Relaxed structures from a DFT study of the reaction NH3 → NH2* + H* (dissociative adsorption) on bare TiN(100)

They can include metastable forms and reference structures, such as a clean host or a free molecule. Learned potentials proposed many of the starting structures, and made any amorphous part.

A slab (H3N53Ti52), relaxed in r2SCAN+rVV10 with the first 52 atoms held:
108
Lattice="10.77 0 0 0 10.77 0 0 0 22.5" pbc="T T F"
N 0 0 6
Ti 2.071 0.414 6
N 4.142 0.828 6
Ti 6.213 1.243 6
N 8.285 1.657 6
Ti 10.356 2.071 6
N 1.657 2.485 6
Ti 3.728 2.9 6
N 5.799 3.314 6
Ti 7.87 3.728 6
N 9.941 4.142 6
Ti 1.243 4.557 6
N 3.314 4.971 6
Ti 5.385 5.385 6
N 7.456 5.799 6
Ti 9.527 6.213 6
N 0.828 6.628 6
Ti 2.9 7.042 6
N 4.971 7.456 6
Ti 7.042 7.87 6
N 9.113 8.285 6
Ti 0.414 8.699 6
N 2.485 9.113 6
Ti 4.557 9.527 6
N 6.628 9.941 6
Ti 8.699 10.356 6
Ti 0 0 8.112
N 2.071 0.414 8.112
Ti 4.142 0.828 8.112
N 6.213 1.243 8.112
Ti 8.285 1.657 8.112
N 10.356 2.071 8.112
Ti 1.657 2.485 8.112
N 3.728 2.9 8.112
Ti 5.799 3.314 8.112
N 7.87 3.728 8.112
Ti 9.941 4.142 8.112
N 1.243 4.557 8.112
Ti 3.314 4.971 8.112
N 5.385 5.385 8.112
Ti 7.456 5.799 8.112
N 9.527 6.213 8.112
Ti 0.828 6.628 8.112
N 2.9 7.042 8.112
Ti 4.971 7.456 8.112
N 7.042 7.87 8.112
Ti 9.113 8.285 8.112
N 0.414 8.699 8.112
Ti 2.485 9.113 8.112
N 4.557 9.527 8.112
Ti 6.628 9.941 8.112
N 8.699 10.356 8.112
N 0 0 10.241
Ti 2.068 0.434 10.237
N 4.141 0.829 10.241
Ti 6.21 1.243 10.223
N 8.288 1.659 10.243
Ti 10.374 2.073 10.238
N 1.657 2.486 10.24
Ti 3.709 2.896 10.238
N 5.796 3.313 10.243
Ti 7.873 3.728 10.223
N 9.943 4.142 10.241
Ti 1.247 4.538 10.237
N 3.315 4.97 10.241
Ti 5.387 5.384 10.226
N 7.457 5.799 10.24
Ti 9.529 6.215 10.225
N 0.83 6.624 10.243
Ti 2.899 7.039 10.223
N 4.97 7.456 10.239
Ti 7.042 7.871 10.225
N 9.114 8.286 10.24
Ti 0.416 8.701 10.222
N 2.485 9.117 10.243
Ti 4.556 9.527 10.225
N 6.628 9.942 10.24
Ti 8.698 10.357 10.225
Ti 4.151 0.824 12.233
Ti 8.28 1.658 12.235
Ti 5.801 3.315 12.236
Ti 9.935 4.149 12.233
Ti 3.319 4.978 12.233
Ti 7.454 5.8 12.235
Ti 0.828 6.631 12.235
Ti 4.972 7.459 12.235
Ti 9.112 8.281 12.235
Ti 2.486 9.11 12.235
Ti 6.631 9.941 12.235
Ti 10.765 10.762 12.233
Ti 1.658 2.486 12.328
N 2.075 0.401 12.392
N 6.215 1.242 12.394
N 10.342 2.069 12.392
N 3.741 2.903 12.395
N 7.869 3.73 12.393
N 1.241 4.569 12.393
N 5.386 5.387 12.393
N 9.526 6.215 12.393
N 2.901 7.043 12.393
N 7.042 7.871 12.393
N 0.413 8.698 12.394
N 4.559 9.527 12.393
N 8.698 10.354 12.392
N 1.623 2.454 14.609
H 0.659 2.427 14.924
H 2.089 1.624 14.958
H 2.068 3.266 15.023

A slab (H3N53Ti52), relaxed in r2SCAN+rVV10 with the first 52 atoms held:
108
Lattice="10.77 0 0 0 10.77 0 0 0 22.5" pbc="T T F"
N 0 0 6
Ti 2.071 0.414 6
N 4.142 0.828 6
Ti 6.214 1.243 6
N 8.285 1.657 6
Ti 10.356 2.071 6
N 1.657 2.485 6
Ti 3.728 2.9 6
N 5.799 3.314 6
Ti 7.87 3.728 6
N 9.942 4.142 6
Ti 1.243 4.557 6
N 3.314 4.971 6
Ti 5.385 5.385 6
N 7.456 5.799 6
Ti 9.527 6.214 6
N 0.828 6.628 6
Ti 2.9 7.042 6
N 4.971 7.456 6
Ti 7.042 7.87 6
N 9.113 8.285 6
Ti 0.414 8.699 6
N 2.485 9.113 6
Ti 4.557 9.527 6
N 6.628 9.942 6
Ti 8.699 10.356 6
Ti 0 0 8.112
N 2.071 0.414 8.112
Ti 4.142 0.828 8.112
N 6.214 1.243 8.112
Ti 8.285 1.657 8.112
N 10.356 2.071 8.112
Ti 1.657 2.485 8.112
N 3.728 2.9 8.112
Ti 5.799 3.314 8.112
N 7.87 3.728 8.112
Ti 9.942 4.142 8.112
N 1.243 4.557 8.112
Ti 3.314 4.971 8.112
N 5.385 5.385 8.112
Ti 7.456 5.799 8.112
N 9.527 6.214 8.112
Ti 0.828 6.628 8.112
N 2.9 7.042 8.112
Ti 4.971 7.456 8.112
N 7.042 7.87 8.112
Ti 9.113 8.285 8.112
N 0.414 8.699 8.112
Ti 2.485 9.113 8.112
N 4.557 9.527 8.112
Ti 6.628 9.942 8.112
N 8.699 10.356 8.112
N 0 0 10.24
Ti 2.07 0.416 10.225
N 4.142 0.83 10.241
Ti 6.21 1.261 10.237
N 8.283 1.658 10.241
Ti 10.353 2.071 10.223
N 1.66 2.486 10.243
Ti 3.746 2.903 10.237
N 5.799 3.314 10.24
Ti 7.851 3.726 10.237
N 9.939 4.141 10.243
Ti 1.247 4.556 10.222
N 3.316 4.97 10.241
Ti 5.389 5.367 10.237
N 7.456 5.798 10.241
Ti 9.528 6.213 10.225
N 0.829 6.626 10.239
Ti 2.9 7.043 10.226
N 4.972 7.453 10.243
Ti 7.042 7.868 10.223
N 9.112 8.284 10.239
Ti 0.415 8.698 10.225
N 2.487 9.114 10.24
Ti 4.558 9.53 10.222
N 6.627 9.945 10.242
Ti 8.698 10.355 10.225
Ti 4.138 0.82 12.232
Ti 8.292 1.653 12.232
Ti 1.653 2.484 12.235
Ti 9.945 4.143 12.235
Ti 3.307 4.974 12.233
Ti 7.461 5.805 12.233
Ti 0.826 6.629 12.234
Ti 4.971 7.462 12.235
Ti 9.113 8.286 12.234
Ti 2.484 9.111 12.234
Ti 6.629 9.94 12.235
Ti 0.002 10.768 12.234
Ti 5.799 3.312 12.328
N 2.07 0.413 12.392
N 6.217 1.23 12.394
N 10.357 2.07 12.393
N 3.715 2.896 12.393
N 7.883 3.73 12.393
N 1.242 4.557 12.392
N 5.382 5.399 12.391
N 9.528 6.215 12.393
N 2.898 7.043 12.392
N 7.043 7.872 12.393
N 0.414 8.699 12.393
N 4.555 9.526 12.393
N 8.701 10.355 12.392
N 5.784 3.356 14.609
H 5.639 4.314 14.91
H 5.031 2.791 14.987
H 6.658 3.03 15.007

A slab (H3N53Ti52), relaxed in r2SCAN+rVV10 with the first 52 atoms held:
108
Lattice="10.77 0 0 0 10.77 0 0 0 22.5" pbc="T T F"
N 0 0 6
Ti 2.071 0.414 6
N 4.142 0.828 6
Ti 6.213 1.243 6
N 8.285 1.657 6
Ti 10.356 2.071 6
N 1.657 2.485 6
Ti 3.728 2.9 6
N 5.799 3.314 6
Ti 7.87 3.728 6
N 9.941 4.142 6
Ti 1.243 4.557 6
N 3.314 4.971 6
Ti 5.385 5.385 6
N 7.456 5.799 6
Ti 9.527 6.213 6
N 0.828 6.628 6
Ti 2.9 7.042 6
N 4.971 7.456 6
Ti 7.042 7.87 6
N 9.113 8.285 6
Ti 0.414 8.699 6
N 2.485 9.113 6
Ti 4.557 9.527 6
N 6.628 9.941 6
Ti 8.699 10.356 6
Ti 0 0 8.112
N 2.071 0.414 8.112
Ti 4.142 0.828 8.112
N 6.213 1.243 8.112
Ti 8.285 1.657 8.112
N 10.356 2.071 8.112
Ti 1.657 2.485 8.112
N 3.728 2.9 8.112
Ti 5.799 3.314 8.112
N 7.87 3.728 8.112
Ti 9.941 4.142 8.112
N 1.243 4.557 8.112
Ti 3.314 4.971 8.112
N 5.385 5.385 8.112
Ti 7.456 5.799 8.112
N 9.527 6.213 8.112
Ti 0.828 6.628 8.112
N 2.9 7.042 8.112
Ti 4.971 7.456 8.112
N 7.042 7.87 8.112
Ti 9.113 8.285 8.112
N 0.414 8.699 8.112
Ti 2.485 9.113 8.112
N 4.557 9.527 8.112
Ti 6.628 9.941 8.112
N 8.699 10.356 8.112
N 0 0.002 10.234
Ti 2.066 0.418 10.217
N 4.14 0.828 10.24
Ti 6.211 1.257 10.207
N 8.285 1.658 10.238
Ti 10.355 2.071 10.218
N 1.663 2.489 10.239
Ti 3.761 2.91 10.239
Ti 7.833 3.723 10.239
N 9.936 4.14 10.24
Ti 1.251 4.558 10.228
N 3.316 4.972 10.24
Ti 5.389 5.367 10.224
N 7.457 5.798 10.24
Ti 9.524 6.213 10.228
N 0.827 6.629 10.236
Ti 2.905 7.041 10.228
N 4.972 7.453 10.24
Ti 7.039 7.865 10.228
N 9.113 8.286 10.235
Ti 0.415 8.703 10.218
N 2.485 9.116 10.236
Ti 4.557 9.527 10.229
N 6.628 9.946 10.236
Ti 8.702 10.358 10.219
N 5.798 3.312 10.277
Ti 0.001 0.001 12.231
Ti 4.123 0.802 12.234
Ti 8.314 1.652 12.231
Ti 1.651 2.471 12.231
Ti 9.962 4.135 12.232
Ti 3.221 4.972 12.23
Ti 7.543 5.825 12.229
Ti 0.806 6.64 12.232
Ti 4.956 7.556 12.23
Ti 9.116 8.304 12.231
Ti 2.469 9.119 12.232
Ti 6.641 9.951 12.225
N 2.065 0.415 12.388
N 6.223 1.217 12.36
N 10.357 2.067 12.389
N 3.72 2.898 12.381
N 7.879 3.73 12.38
N 1.238 4.555 12.402
N 9.532 6.219 12.402
N 2.894 7.049 12.388
N 7.045 7.876 12.391
N 0.413 8.705 12.389
N 4.55 9.538 12.407
N 8.706 10.356 12.388
Ti 5.824 3.162 12.479
N 5.369 5.461 12.45
H 5.437 5.128 13.44
N 5.763 3.484 14.459
H 4.982 3.202 15.038
H 6.595 3.523 15.034

A slab (H3N53Ti52), relaxed in r2SCAN+rVV10 with the first 52 atoms held:
108
Lattice="10.77 0 0 0 10.77 0 0 0 22.5" pbc="T T F"
N 0 0 6
Ti 2.071 0.414 6
N 4.142 0.828 6
Ti 6.214 1.243 6
N 8.285 1.657 6
Ti 10.356 2.071 6
N 1.657 2.485 6
Ti 3.728 2.9 6
N 5.799 3.314 6
Ti 7.87 3.728 6
N 9.942 4.142 6
Ti 1.243 4.557 6
N 3.314 4.971 6
Ti 5.385 5.385 6
N 7.456 5.799 6
Ti 9.527 6.214 6
N 0.828 6.628 6
Ti 2.9 7.042 6
N 4.971 7.456 6
Ti 7.042 7.87 6
N 9.113 8.285 6
Ti 0.414 8.699 6
N 2.485 9.113 6
Ti 4.557 9.527 6
N 6.628 9.942 6
Ti 8.699 10.356 6
Ti 0 0 8.112
N 2.071 0.414 8.112
Ti 4.142 0.828 8.112
N 6.214 1.243 8.112
Ti 8.285 1.657 8.112
N 10.356 2.071 8.112
Ti 1.657 2.485 8.112
N 3.728 2.9 8.112
Ti 5.799 3.314 8.112
N 7.87 3.728 8.112
Ti 9.942 4.142 8.112
N 1.243 4.557 8.112
Ti 3.314 4.971 8.112
N 5.385 5.385 8.112
Ti 7.456 5.799 8.112
N 9.527 6.214 8.112
Ti 0.828 6.628 8.112
N 2.9 7.042 8.112
Ti 4.971 7.456 8.112
N 7.042 7.87 8.112
Ti 9.113 8.285 8.112
N 0.414 8.699 8.112
Ti 2.485 9.113 8.112
N 4.557 9.527 8.112
Ti 6.628 9.942 8.112
N 8.699 10.356 8.112
N -0.001 0.007 10.244
Ti 2.063 0.449 10.228
N 4.141 0.829 10.24
Ti 6.211 1.246 10.226
N 8.292 1.662 10.248
Ti 10.38 2.104 10.231
Ti 3.692 2.895 10.218
N 5.799 3.314 10.244
Ti 7.904 3.734 10.225
N 9.942 4.143 10.239
Ti 1.22 4.517 10.236
N 3.308 4.967 10.244
Ti 5.39 5.382 10.23
N 7.459 5.799 10.243
Ti 9.535 6.188 10.229
N 0.83 6.618 10.249
Ti 2.896 7.032 10.23
N 4.971 7.452 10.24
Ti 7.045 7.871 10.229
N 9.116 8.283 10.242
Ti 0.416 8.699 10.229
N 2.482 9.118 10.244
Ti 4.555 9.523 10.228
N 6.629 9.944 10.239
Ti 8.701 10.365 10.229
N 1.655 2.485 10.264
Ti 0.001 0.003 12.238
Ti 4.146 0.832 12.229
Ti 8.276 1.658 12.24
Ti 5.806 3.318 12.227
Ti 3.314 4.964 12.238
Ti 7.457 5.799 12.241
Ti 0.826 6.635 12.243
Ti 4.97 7.452 12.236
Ti 9.115 8.291 12.233
Ti 2.486 9.101 12.233
Ti 6.63 9.942 12.236
N 10.345 2.064 12.333
N 3.742 2.897 12.341
N 2.079 0.407 12.36
N 6.212 1.244 12.39
N 7.856 3.725 12.359
Ti 9.935 4.148 12.445
N 1.247 4.561 12.352
N 5.386 5.382 12.39
N 9.525 6.228 12.359
N 2.9 7.04 12.391
N 7.043 7.872 12.389
N 0.416 8.7 12.392
N 4.557 9.526 12.387
N 8.699 10.359 12.391
Ti 1.661 2.48 12.621
H 9.913 4.157 14.212
N 1.636 2.474 14.535
H 0.93 3.03 15.007
H 2.136 1.892 15.191
